Simulation summary

Q: What does HSE06 ΔSCF on r2SCAN geometries give for the complex formed by a substitutional yttrium impurity at the aluminum site and a substitutional fluorine impurity at the oxygen site (Y$_{Al}$–F$_{O}$) in corundum (alumina) (charge -1, atom: Y with 6 O at 2.11 to 3.01 Å and 1 F at 2.14 Å, part of the defect) (remark: such values missed their lab check, which had only other elements)?
A: The Y 3d core-level shift with respect to Y_Al in the 0 charge state is -1.26 eV.

Task: estimate the LAK on r2SCAN geometries result for wurtzite CdSe (P63mc) with Cl on 2.78% of the Se sites (4.9×10²⁰ cm⁻³) (periodic array of neutral dopants, at the undoped r2SCAN+rVV10 lattice, no spin-orbit coupling) (remark: not checked against measurements).
Answer: ε$_F$ − ε$_c$ for rigid undoped-host bands at matched electron concentration 1.016 eV and D(E$_F$) for rigid bands of the pure host at matched electron density 1.1e+21 per eV per cm³

Task: estimate the LC-ωPBE-D3(BJ)/SMD//B3LYP-D4 result for the aqueous cleavage of the Zn-O bond of Zn(OH)(H2O)2-OSn(OH)3 (a cluster model of an oxide of In, Ga, Zn or Sn, such as IGZO or ITO) by HF with H3O⁺ (extra explicit H2O: 3, etchant: 1 mol/L, preassociated, pathway: metal binds incoming ligand first) (remark: this method missed its lab check; the change with temperature is unreliable; the metal has fewer neighbors than in many solids, so may react far more easily than its film; the metal may hold too few waters; ωB97M-V's barriers on metals are below measured ones; forms with a further bridge, which can be much lower, were left out).
Answer: log10 of the reaction rate per bond in 1/s from the Eyring equation at 80 °C with the preassociated etchant complex at 1 M 7.1

Task: estimate the DFT (r2SCAN) result for an extra Rh atom in amorphous La2Si2O7 (charge +2, mean over cells' lowest sites) (remark: this method missed its lab check; a learned potential made the glass).
Answer: distance from Rh to its nearest neighbor 1.99 Å

Task: estimate the rev-vdW-DF2//r2SCAN+rVV10 result for the reaction ScBr2* + F* → Sc vacancy + ScFBr2(g) at a top Sc atom (originally bonded to 6 F) on sixfold-coordinated site on ScF$_3$(100) (surface unit cell of 1.62 nm²) (remark: not checked against measurements; includes a rearrangement of the surface; the vacancy's form may be peculiar to r2SCAN+rVV10).
Answer: ΔE$_{des}$ of the etch product 4.37 eV

Q: What does B3LYP-D4/C-PCM give for the first intermediate in the aqueous oxidation of the Ge-Si bond of Ge(OH)3-SiH3 (a cluster model of SiGe) by peracetic acid with HF (3 further explicit waters, etchant at 1 mol/L, its parts already together, multistep oxidation; at this point: adduct)?
A: The Ge–Si distance to the leaving group is 2.390 Å, the Ge–F bond distance (new bond) is 2.007 Å and the bond angle between the newly attached and departing groups is 85 degrees.

Q: What does RPBE//rev-vdW-DF2 give for decomposition of adsorbed Al(CH$_3$)$_3$ to adsorbed Al(CH$_3$)$_2$ and adsorbed CH$_3$ on Ru(10$\bar{1}$5) with 5.9 preadsorbed Al atoms per nm² (1.35 nm² surface supercell) (remark: an adsorbed state may be short-lived; it may split as it lands; no saddle, as the path falls straight to the products; further bonds break past the saddle; the top lies below the separated reactants or products)?
A: The energy of the highest point on the proposed path relative to the adsorbed reactant is -0.02 eV.

Task: estimate the PBE0-D3(BJ)/SMD//B3LYP-D4 result for Ge-Ge bond oxidation by HO$_2$⁻ in water (Ge cluster model GeH$_2$(GeH$_3$)-GeH$_3$) (4 extra explicit waters, c(etchant) = 1 mol/L, oxidation in one step) (remark: this method missed its lab check; the change with temperature is unreliable; ωB97M-V's barriers for Ge and SiGe are far above those from measured etch rates).
Answer: log10 of the Eyring rate constant per bond (s⁻¹) at 80 °C and 1 M etchant -5.0

Task: estimate the hybrid DFT (HSE06) result for S on N's site next to a vacancy of Ga in wurtzite GaN in P63mc (net spin 2 μB at charge 0 and 1 μB at charge -1).
Answer: (0/1-) CTL above the VBM 1.51 eV and (0/1-) CTL below the CBM 1.70 eV

Q: What does TASK give for interstitial H near the interfaces of HfO$_2$ on an interfacial SiO$_2$ layer on Si(110) (depth 0.6 Å in Si at interface 1 (top (110) Si face against SiO$_2$), bonded to 1 Si in charge state +1 and to 1 Si in charge state -1) (remark: one site in one model; a metastable level in HSE06; its depth differs with its charge; the same calculation in HSE06 missed its lab check)?
A: The E$_t$ − E$_v$ (0/-1), Si is 0.53 eV.

Q: What does ωB97X-D3(BJ) give for the gas-phase abstraction Rh(EtCp)(chd) + OH → Rh(cyclo[C(CH2CH2)CHCHCHCH])(chd) + H2O (chd: 1,3-cyclohexadiene)?
A: The first reactant's reacting C–H bond length is 1.10 Å, the MBO(C–H) for the reacting bond in the first reactant is 0.97, the q(Rh) (Hirshfeld, reactant 1) is 0.33 e and the Hirshfeld charge of the reaction-site C atom in the first reactant is -0.12 e.

Q: What does HSE06 on r2SCAN geometries give for cubic SiC (3C, F-43m) with 6.25% of the carbon atoms replaced by lead (3.0×10²¹ cm⁻³) (periodic charge-neutral doping, pristine r2SCAN lattice constants, SOC not included) (remark: not checked against measurements)?
A: The theoretical band gap of the pristine host is 2.223 eV.

Task: estimate the rev-vdW-DF2 result for O in a subsurface interstitial site below the Si-terminated (021) surface of C49-TiSi$_2$ (axes a < c < b, the most weakly bound atom of an adsorbed layer of 4.9 O atoms/nm² (4 per cell), with the others left on the surface, most stable site up to 2.37 Å deep) (remark: the real surface would probably be partly covered by its own adatoms).
Answer: lowest of the three vibrational frequencies of O (host atoms fixed) 246 cm-1, middle of the three vibrational frequencies of O (host atoms fixed) 480 cm-1 and vibrational wavenumber of O in the frozen host (highest of its three modes) 555 cm-1

Task: estimate the DFT (r2SCAN) result for the complex formed by a substitutional hafnium impurity at the yttrium site and a substitutional germanium impurity at the yttrium site (Hf$_{Y}$–Ge$_{Y}$) in cubic yttrium oxide (defect charge -2, sites: Y (6 × O at 2.28 Å) and Y (6 × O at 2.25–2.33 Å)).
Answer: Bader atomic charge at a single O site (distance to defect centre: 3.7 Å) -1.45 e, Bader atomic charge at a single O site (distance to defect centre: 3.8 Å) -1.42 e, Bader atomic charge at a single O site (distance to defect centre: 3.9 Å) -1.43 e, Bader atomic charge at a single Y site (distance to defect centre: 3.9 Å) 2.12 e, Bader atomic charge at a single O site (distance to defect centre: 4.0 Å) -1.46 e and Bader atomic charge at a single Y site (distance to defect centre: 4.4 Å) 2.21 e

Task: estimate the LAK + Landauer transport result for the asymmetric 33.6° grain boundary (-2 -13 5)/(-3 -3 2) (Σ33) in L12 Zr3Al (remark: the same calculation in r2SCAN missed its lab check on pure metals' clean boundaries; a lower structure may exist; may depend on the cell's size).
Answer: specific resistance (resistance × area) 3.08 fΩ m², average reflection probability R for electrons incident from the ($\bar{2}$ $\bar{1}$3 5) grain 62.0 %, average reflection probability R for electrons incident from the ($\bar{3}$ $\bar{3}$ 2) grain 60.8 % and Landauer conductance divided by cross-sectional area 0.1994 ×10¹⁵ S/m²

Task: estimate the RPBE result for interstitial F at the coincidence interface of RuAl(110) with O-terminated α-quartz SiO2(0001) (one solute atom per 1.26 nm², matched at 10:6 surface cells, rotated by 0°, SiO2 strained by 1.1% and -1%) (remark: not checked against measurements; an idealized interface, with no sites tried inside the SiO2; the partner has distorted; the host has moments that may be an artifact; the interface was relaxed in a higher electronic state).
Answer: E$_{seg}$,min (bulk interstitial reference in RuAl, negative = bound) -4.94 eV

Task: estimate the DD-r2SCAN result for the complex formed by a single vacancy and a single vacancy (V$_{Ge}$–V$_{Ge}$) in diamond-cubic germanium (charge-state-specific ground-state geometry) (remark: the spin is unsure).
Answer: (2-/3-) CTL above the VBM 0.59 eV, pressure coefficient of ε(-2/-3) − E$_V$ 9 meV/GPa and pressure coefficient of E$_C$ − ε(-2/-3) 39 meV/GPa

Q: What does TASK give for interstitial O near the interface of amorphous HfO2 on amorphous InGaZnO4 (3.2 Å into the amorphous HfO2 from interface 2, bonded to 1 Hf + 1 O at charge +2, bonded to 1 Ga + 2 In + 1 Zn at charge -2) (remark: one site in one model; the defect moves or rebonds away from this site; not converged with the cell's size; its depth differs with its charge; the same calculation in HSE06 missed its lab check)?
A: The effective electron correlation energy, U_eff, of the defect in charge state +1 is -0.50 eV and the effective electron correlation energy, U_eff, of the defect in charge state -1 is -1.70 eV.

Task: estimate the DFT (r2SCAN) result for a Ga atom (with a share of the trapped electrons; neighbours O at 1.81, 1.86 and 1.88 Å; nearest metal Zn at 2.60 Å; 1.24 Å from the defect) at an O vacancy (charge 0; the missing O was bonded to 2 Ga and 1 Zn; nearest metals Ga at 1.2 Å, Ga at 1.6 Å, Zn at 2.1 Å, Zn at 2.8 Å and Ga at 3.2 Å) in a-Ga-Zn-O (cation ratio Ga:Zn = 1:1) (remark: a learned potential made the glass).
Answer: n$_s$(defect) − n$_s$(no defect) within the same atom's sphere 0.05

Q: What does LDA + Kubo-Greenwood on PBEsol geometries give for antisite disorder in Pt2Al3 in P-3m1 (long-range order parameter 0.00, where 1 is ordered and 0 random, atoms at rest, averaged over directions) (remark: not checked against measurements; the lattice partly rebuilt itself on relaxing; a cell changed shape, which a film might not allow; not fully relaxed)?
A: The residual resistivity ρ$_0$ is 155 micro-ohm cm.

Q: What does PBEsol on rescaled r2SCAN geometries give for a free-standing (010) slab, 0.77 nm thick, of rhodium silicide (RhSi) in Pnma (5-layer slab) (remark: functionals differ widely on its moments)?
A: The highest atom-resolved magnetic moment is 0.00 μB.

Task: estimate the r2SCAN ΔSCF on r2SCAN+rVV10 geometries result for a C atom (in CH3; bonded to 3 H, and to 3 Ta of the surface) of the adsorbed product of the step GaMe3 → GaMe2* + Me* on pristine tantalum (110) substrate (θ = 0.81 nm⁻²) (remark: not checked against measurements; the product may have lower forms).
Answer: work-function-corrected C 1s BE shift (adsorbate-free surface Φ added) relative to C coordinated to 3 H and one Ga in trimethylgallium (TMG) vapor -0.47 eV, initial-state part of the C 1s shift (relative to C bonded to 3 H and Ga in gaseous GaMe3, after adding the adsorbate-free surface's work function) 2.52 eV and final-state (screening) part of the C 1s shift (relative to C bonded to 3 H and Ga in gaseous GaMe3, after adding the adsorbate-free surface's work function) -2.99 eV

Task: estimate the HSE06-D3(BJ)//r2SCAN+rVV10 result for the reaction Si2H6(g) → SiH3* + SiH3* (dissociative adsorption; SiH3 goes to the N atom and SiH3 to the Al atom) at two bonded surface atoms (bare Al and bare N) on clean AlN(10-10) (1.23 nm² cell) (remark: r2SCAN+rVV10 missed its lab check on barriers; a higher saddle may lie on the way; other bonds change too).
Answer: activation barrier from the start of the path 0.09 eV, energy of the activated complex with the isolated reactants taken as zero -2.38 eV and E$_a$,rev 0.71 eV

Q: What does ωB97M-V/C-PCM//B3LYP-D4 give for F⁻-induced rupture of the Si–Si bond in the model SiGe cluster SiF$_3$-Si(SiH$_3$)$_2$GeH$_3$ in water (explicit solvation by 3 further H2O, 1 mol dm⁻³ etchant, by an associative mechanism) (remark: this method missed its lab check)?
A: The Gibbs free energy of the first intermediate (adduct) relative to the separated reactants at 25 °C is -26.7 kJ/mol, the ΔG of TS2 vs. separated reactants (Si–O formation, 25 °C) is -12.8 kJ/mol, the G$_{rel}$ of intermediate 2 (adduct, 25 °C, reference: reactants at infinite separation) is -17.3 kJ/mol, the free-energy change for forming the third intermediate (cleaved bond, new group at the reaction centre) from the separated reactants at 25 °C is -5.4 kJ/mol and the Gibbs free energy of the product complex relative to the separated reactants at 25 °C is -121.0 kJ/mol.

Task: estimate the ωB97M-V//ωB97X-D3(BJ) result for gaseous W(CO)4(thf) (name: tetracarbonyl(tetrahydrofuran)tungsten).
Answer: ΔE for cation relaxation from the neutral equilibrium structure -0.28 eV and energy of the relaxed anion relative to the anion at the neutral geometry -0.28 eV

Q: What does LAK on r2SCAN geometries give for an H atom (neighbours Ga at 1.56 Å (which has 3 O), In at 2.24 Å (5 O); nearest O at 2.69 and 2.85 Å) at an O vacancy holding one H (charge -1; as H on metal; the missing O was bonded to 2 In and 1 Ga; nearest metals Ga at 1.9 Å, In at 2.3 Å, In at 2.5 Å, In at 3.6 Å and Ga at 3.7 Å) in amorphous In-Ga oxide (In:Ga = 1:1) (remark: such values missed their lab check, which had only other elements; a learned potential made the glass; it may ionize in a larger cell; metals trap two of the electrons, and in HSE06 such forms are almost never as stable as charge +1)?
A: The ²H NMR quadrupolar coupling parameter C_Q is 0.085 MHz and the asymmetry η$_Q$ of the quadrupole coupling tensor is 0.10.

Task: estimate the binary-encounter-Bethe (BEB) theory on Hartree-Fock orbitals with an ωB97M-V threshold result for gaseous MoCl3Br2 (name: dibromotrichloromolybdenum) (remark: not checked against measurements; its ionization threshold is unsure).
Answer: total electron-impact ionization cross section at 10 eV 0.0412 Å²

Q: What does HSE06 on r2SCAN geometries give for an O atom (bonded to 1 In, 1 Ga and 1 Zn; 3.19 Å from the defect) at an O vacancy with one H 2.9 Å away (charge -1; as H on metal; the missing O was bonded to 3 In; the metals nearest to the vacant site are In at 1.9 Å, In at 1.9 Å, In at 2.0 Å, Zn at 2.9 Å and Ga at 3.5 Å) in amorphous InGaZnO$_4$ quenched at 3 K/ps (remark: such values missed their lab check; a learned potential made the glass; metals trap two of the electrons, and in HSE06 such forms are almost never as stable as charge +1; includes a lasting rearrangement of the glass)?
A: The ¹⁷O quadrupole coupling C_Q (eQV_zz/h) is 4.72 MHz.

Task: estimate the PBEsol ΔSCF on HSE06 geometries result for a Si atom (bonded to 1 H at 1.46 Å, 2 O at 1.63 to 1.64 Å and 1 C at 1.88 Å; 1.7 Å from the defect's centre; 0.7 Å into the amorphous SiO2 from the interface) at an O vacancy (charge +2; 1.7 Å into the amorphous SiO2 from the interface) in a stack of SiO$_2$/4H-SiC(11$\bar{2}$0) (remark: atoms' shifts narrowly missed their lab check; one small model of the interface; a bond of the stack has broken; a final state kept from drawing electrons into an empty level; the frozen core made Si's shifts 12% too large in test molecules; includes this model's interface dipole).
Answer: ΔBE(Si 2p) vs. the interior average of defect-free 4H-SiC 2.03 eV, Si 2p core-level shift in the initial-state approximation, relative to the average for atoms inside the 4H-SiC in the absence of the defect 1.33 eV and core-hole screening component of the silicon 2p XPS shift from the mean peak position inside the 4H-SiC without the defect 0.70 eV

Task: estimate the optB88-vdW//rev-vdW-DF2 result for SiCl$_3$ adsorbed on Ti$_5$Si$_3$(0001) exposing both Si and Ti atoms (remark: the same calculation in rev-vdW-DF2 missed its lab check; the program warned about an electronic state).
Answer: E$_{form}$ (ref. HCl(g), SiH$_4$(g), H$_2$(g)) -5.15 eV

Task: estimate the r2SCAN on r2SCAN+rVV10 geometries result for a C atom (bonded to O and 3 C) of intact adsorbed tBuOH on amorphous HfO$_2$ with 6.7 OH groups/nm² (θ = 0.84 nm⁻²) (remark: one small patch, and a learned potential made the glass).
Answer: ground-state q$_{Bader}$(C) 0.48 e, QTAIM charge of C in the presence of the core hole, including the hole's charge -0.57 e and number of electrons gained by the adsorbate on core-hole formation from Bader analysis, which overestimates the charge transfer 0.11

Q: What does harmonic transition-state theory on optB88-vdW//rev-vdW-DF2 give for the reaction RuCl2(CO)2* → RuCl2(CO)* + CO* on Al/Ru-terminated RuAl(110) (remark: the same calculation in rev-vdW-DF2 missed its lab check on barriers; an earlier saddle may be higher)?
A: The log10 of the forward rate constant in s⁻¹ at 200 °C is 10.3, the log10 of the forward rate constant in s⁻¹ at 300 °C is 10.8, the log10 of the forward rate constant in s⁻¹ at 400 °C is 11.1 and the log10(k$_{rev}$/s⁻¹) at 300 °C, per site at unit coverages is 8.9.